DFT results

[r2SCAN] Mg1 O3 Zn2 [P3m1]: lattice thermal conductivity at room temperature, averaged over x, y and z = 36.65 W/(m K), κ_lat ⊥ c at room temperature = 40.49 W/(m K), lattice thermal conductivity parallel to c (300 K) = 28.99 W/(m K), lattice thermal conductivity (κ_xx + κ_yy + κ_zz)/3 at room temperature with one isotope per element = 39.62 W/(m K)
[PBEsol] KCsMg2As2 [P4mm]: lowest zone-centre optic mode frequency (negative when imaginary) = 67.77 cm⁻¹
[r2SCAN] Y2 Zn3 Zr1 [C2/m]: V/N = 21.1 Å^3/atom
[PBEsol+D3] As1 Ba2 La1 O6 [C2/m] (remark: doubtful): electron effective mass m* = 0.49 m_e
[r2SCAN] C11b Cr2Al [I4/mmm], +0.8% biaxial strain in the (110) plane: computed bandgap energy = 0.00 eV
[optB86b-vdW] Sr2AuBiO6 [C2/m]: hole effective mass (harmonic mean over directions) = 2.970 m_e
[r2SCAN-L] Bi1 Cu4 Sn1 [F4̄3m]: electronic DOS in a window of about ±0.2 eV centered on the Fermi energy = 0.334 states/eV per atom
[HSE06+D3(BJ)] S4 Si1 Te1 [P2/m]: computed bandgap energy = 0.69 eV
[PBEsol] Mg1 Nb2 S6 [C2/m], fixed MgV₂S₆ cell (remark: without LO-TO splitting): top zone-centre optical mode = 500 cm⁻¹
[PBE0-1/3] Ge1 Si2 Sn3 [Imm2]: computed bandgap energy = 1.85 eV
[SevenNet-l3i5 (machine-learned potential)] La2 Mg1 [Cmcm], ε_biax = +1% in the (001) plane: V/N = 33.4 Å^3/atom
[r2SCAN+D3(BJ)] S4 Ti1 Zr1 [P2/m]: V/N = 20.9 Å^3/atom